DFT results

[rev-vdW-DF2] Os on 1L 1T-ZrS₂ (one adsorbed atom) (remark: the same calculation in r2SCAN+rVV10 missed its lab check on metal adatoms): adsorption energy from the free atom (negative if bound) = -5.668 eV
[harmonic transition-state theory on optB88-vdW//rev-vdW-DF2] bond scission in SiFN(CH₃)₂* to give N(CH₃)₂* and SiF* on ZrSi₂(021) with Si termination (axis convention c < a < b) (remark: the same calculation in rev-vdW-DF2 missed its lab check on barriers): log10 of the forward rate constant in s⁻¹ (200 °C) = 6.8, log10 of the forward rate constant in s⁻¹ (300 °C) = 7.9, log10 of the forward rate constant in s⁻¹ (400 °C) = 8.6, log10 of the backward rate constant in s⁻¹ (300 °C, per site at unit coverages) = 2.9
[PBE0-D3(BJ) on r2SCAN+rVV10 geometries] amorphous SiBCN containing 8 atomic percent hydrogen (modeled as Si₂₈B₂₄N₅₄C₈H₁₀), reaction B-N + CH3OH → B-OCH3 + H-N of one molecule with one B-N bond, at one 1.45 Å bond picked for a low transition state, with the attacked B bonded to 3 N, and the leaving N to 1 H and 2 B at angles of 104° and 118° to the bond (remark: not checked against measurements; the glass is a bond-switching model; this glass's gap and easiest reactions may be those of defects): energy of the molecule beside the bond before it reacts (relative to the free gas and the empty glass) = -0.78 eV
[harmonic transition-state theory on RPBE//rev-vdW-DF2] dissociation of adsorbed Al(CH₃)F₂ into adsorbed Al(CH₃)F and F on the Al/Ru-terminated RuAl(110) surface: log10 of the forward rate constant in s⁻¹ (200 °C) = 7.7, log10 of the forward rate constant in s⁻¹ (300 °C) = 8.8, log10 of the forward rate constant in s⁻¹ (400 °C) = 9.5, log10 of the backward rate constant in s⁻¹ (300 °C, per site at unit coverages) = 13.0, log10 of the reaction probability per collision from the gas (300 °C) = -2.2
[transition-state theory on r2SCAN+rVV10] organosilicate glass (SiCOH) with CH3/Si = 1/3 (Si₃₀C₁₀O₅₅H₃₀ model), reaction Si-O + HBr → Si-Br + H-O of one molecule with one Si-O bond, at one 1.61 Å bond picked as typical, with the attacked Si bonded to 4 O, and the leaving O to 2 Si at an angle of 138° to the bond (remark: not checked against measurements; the glass is a bond-switching model; rough, as the saddle's unstable mode wasn't resolved; no tunnelling or back reaction): log10 of the prefactor in s⁻¹ (including the zero-point term, 25 °C) = 10.1, log10 of the rate constant in s⁻¹ (once the molecule is beside the bond, 400 °C) = -4.8, log10 of the rate per bond in s⁻¹ (in equilibrium with the gas at 1 bar, 400 °C) = -8.6, log10 of the prefactor in s⁻¹ (including the zero-point term, 400 °C) = 10.8, log10 of the rate constant in s⁻¹ (once the molecule is beside the bond, 900 °C) = 2.0, log10 of the rate per bond in s⁻¹ (in equilibrium with the gas at 1 bar, 900 °C) = -2.8
[HSE06 at r2SCAN's lattice] ordered Hf₀.₅Zr₀.₅O₂ in Pc, C–Mg complex (C_O–Mg_Hf), polar orthorhombic phase, Hf and Zr in alternate (001) planes, charge -2, at a 3-fold site of O, C1 symmetry: bond length C-O (at the defect) = 1.494 Å
[r2SCAN+rVV10//rev-vdW-DF2] elementary step Zn(C₂H₅)₂* → Zn(C₂H₅)* + C₂H₅* on the Ir(111) surface precovered by acetylacetonate (3.1 per nm²), 1.61 nm² cell, acac: acetylacetonate (remark: the same calculation in rev-vdW-DF2 missed its lab check on clean surfaces' barriers; the layer has a lower arrangement that the search missed; the layer rearranges into a higher form than its reference, and a lower one may exist; the search may have missed a lower arrangement of the layer; getting through the layer probably has a higher barrier; it binds differently on the clean surface; the clean surface's cell may differ in width): energy of the transition state less that on the clean surface, both relative to the gas = 1.99 eV
[r2SCAN+rVV10//rev-vdW-DF2] reaction Si₃H₈* → SiH₃SiH₂SiH₂* + H* on Ni-terminated δ-Ni₂Si(100) (axes b < a < c) precovered with 5.7 Cl per nm², 1.05 nm² cell (remark: not checked against measurements; an adsorbed state may be short-lived; it may split as it lands; an adsorbate has partly split): reaction energy (each species adsorbed separately) = -0.62 eV
[a collision-limit estimate on PBE0-D3(BJ)] gas-phase reaction Cr(CO)5(NH3) → Cr(CO)5 + NH3 (remark: not checked against measurements): log10 of an upper bound on the high-pressure rate constant in s⁻¹ (200 °C) = 4.0, log10 of an upper bound on the high-pressure rate constant in s⁻¹ (300 °C) = 6.3, log10 of an upper bound on the high-pressure rate constant in s⁻¹ (400 °C) = 7.9
[HSE06 on r2SCAN geometries] amorphous In-Ga oxide (In:Ga = 1:5), Ga atom (bonded to 4 O; 2.83 Å from the defect) at interstitial H (charge -1; as a hydroxyl; nearest metals Ga at 2.6 Å, Ga at 2.7 Å, Ga at 2.8 Å, Ga at 2.9 Å and Ga at 3.0 Å) (remark: such values missed their lab check; a learned potential made the glass; metals trap two of the electrons, and in HSE06 such forms are almost never as stable as charge +1; includes a lasting rearrangement of the glass): quadrupole coupling C_Q of ⁷¹Ga = 25.6 MHz
[r2SCAN + one-dimensional multiphonon theory with HSE06 coupling] monoclinic zirconium dioxide in P2₁/c, substitutional N on the O site, on the O site with 3 Zr neighbours at a mean 2.09 Å, net spin 1 μB at charge +2 and 0 μB at charge +1, in a metastable form at charge +2 (remark: one charge is never the lowest (negative U); the host also self-traps holes; such values missed their lab check badly, and real capture can be far faster): direct multiphonon capture cross-section at 300 K (hole capture at charge +1) = 1.8e-17 cm²
[PBE0-D3(BJ)//ωB97X-D3(BJ)] gas-phase reaction Al(CH₃)₂I + HI → Al(CH₃)I₂ + CH₄: reaction enthalpy at 298 K = -147.1 kJ/mol
[transition-state theory with Eckart tunneling on ωB97M-V//ωB97X-D3(BJ)] gas-phase ligand exchange Cu(iPr-amd) + SiCl4 → CuCl + SiCl3N(C(CH3)(NCH(CH3)2))(CH(CH3)2), iPr-amd: N,N'-diisopropylacetamidinate (remark: not checked against measurements; overstated, as the saddle lies below the reactants; the pair may be trapped as a complex): log10 of the reaction probability per collision (100 °C, high-pressure limit) = -6.3, log10 of the reaction probability per collision (200 °C, high-pressure limit) = -6.4, log10 of the reaction probability per collision (300 °C, high-pressure limit) = -6.4, log10 of the reaction probability per collision (400 °C, high-pressure limit) = -6.4
[LAK ΔSCF on r2SCAN geometries] In₂O₃ in the amorphous phase, O atom (neighbours In at 2.09 Å (which has 5 O), In at 2.15 Å (5 O), In at 2.19 Å (5 O), In at 2.31 Å (6 O)), defect-free, quenched sample 7 (remark: not checked against measurements; a learned potential made the glass): core-level O 1s binding-energy shift (relative to its element's mean in the defect-free film) = 0.04 eV
[HSE06 at r2SCAN's lattice] hafnia in Pca2₁, Al–H complex (Al_Hf–Hᵢ), charge 0, C1 symmetry, local vibrational mode: the highest of 2, mainly a stretch of O-H (remark: rough, as the stretch pulls hard on its neighbours): harmonic wavenumber = 3544 cm-1
[r2SCAN+rVV10 with HSE06 band edges] 2H-molybdenum ditelluride in P6₃/mmc, substitutional Ga on the Mo site (remark: a charge may not be stable; this method missed its lab check): lowest stable charge = -2 e
[hybrid DFT (HSE06)] near-interface Ge dangling bond backed by three Ge, Al₂O₃ on Ge(001), 0.6 Å into the Ge from interface 2, the lower (001) face of Ge against Al2O3, total charge -1, reaction: Ge-H + H in a bond of the channel → bare Ge + H2 (remark: one path at one site in one model; the bonds that change differ from those named; not checked against measurements): energy of the initial state relative to the neutral dangling bond alone, H2 in the gas and an electron at the conduction edge of Ge = 0.48 eV, energy of the transition state relative to the neutral dangling bond alone, H2 in the gas and an electron at the conduction edge of Ge = 1.13 eV
[r2SCAN+rVV10] HF-adsorbed rutile GeO₂(110) (surface density 1.9 HF nm⁻², no preadsorbed species), 1.07 nm² cell (remark: sensitive to the slab's thickness): highest occupied level of the slab's upper half (relative to vacuum) = -8.11 eV, lowest unoccupied level of the slab's upper half (relative to vacuum) = -5.10 eV
[r2SCAN+rVV10] single adatom of W on Cu(100) with one quarter of its top-layer sites taken by Au (remark: a lower site may have been missed; the adatom is metastable, as it's lower once it enters or rearranges the surface; the adatom is partly embedded, or the surface buckles under it; functionals disagree on its spin; the added element's arrangement is assumed): energy change on exchange with a surface atom = -1.630 eV
[transition-state theory on PBEsol with r2SCAN+rVV10's prefactor] indium adatom on silver (100) (remark: the same calculation in r2SCAN+rVV10 missed its lab check on barriers): rate per path of hopping in the easiest direction (25 °C) = 2.4e+06 s⁻¹, rate per path of hopping in the easiest direction (100 °C) = 3.8e+07 s⁻¹, rate per path of hopping in the easiest direction (250 °C) = 8.9e+08 s⁻¹, rate per path of hopping in the easiest direction (400 °C) = 5.1e+09 s⁻¹
[r2SCAN+rVV10//rev-vdW-DF2] CHCCHCC adsorbed on Al/Co-terminated CoAl(110) precovered with 5.5 AlCl per nm², 0.91 nm² cell (remark: the same calculation in rev-vdW-DF2 missed its lab check on clean surfaces; the energy of spin polarization is rev-vdW-DF2's; an adsorbed state may be short-lived; the slab's lower magnetic state isn't used): formation energy (against CH4(g) and H2(g)) = 8.21 eV, change in adsorption energy from the clean surface (positive if weaker) = 1.77 eV
[DFT (r2SCAN)] rhombohedral LAO in R3̄c, substitutional Co on the Al site, net spin 1 μB at charge +1 and 0 μB at charge 0: mass-weighted displacement ΔQ between the charge states (+1/0) = 1.38 amu^½ Å, largest displacement of an atom between the charge states (+1/0) = 0.04 Å
[DFT (LDA)] layered hexagonal AlN with Zr donors on 6.25% of the cation sublattice and compensating metal-site vacancies on 2.08% of it, flat layers imposed, clamped to the wurtzite phase's (0001) plane at 0% biaxial strain, one quasi-random Al44Zr3N48 cell (remark: the same calculation in HSE06 missed its lab check): calculated band gap (counting any defect levels) = 2.4 eV
[r2SCAN on HSE06 geometries] h-boron nitride, N–N complex (N_B–N_B), at the measured lattice, charge -1, spin 1/2, about C1 symmetry, nucleus: N with 2 N at 1.42 Å, part of the defect and with the most spin (remark: a lower, rearranged state exists): quadrupole coupling eQVzz/h of ¹⁴N = 5.03 MHz, net spin on the atom (in its Voronoi cell) = 0.546 electrons